First-principles data

HSE06 gives the (311) facet of cubic WTa in Fd-3m (3.9 Å film) an electron work function of 3.79 eV.
LDA gives a neutral As monovacancy (V<sub>As</sub>) (site 2 of 4) in orthorhombic Al<sub>5</sub>Ga<sub>2</sub>BAs<sub>8</sub> in Fmm2 (32-atom cell) (remark: doubtful: the moment doesn't fit the electron count, so bands are partly filled on this k-mesh) a net spin magnetisation per cell of 0.854 Bohr magnetons and a largest on-site spin moment of 0.059 Bohr magnetons.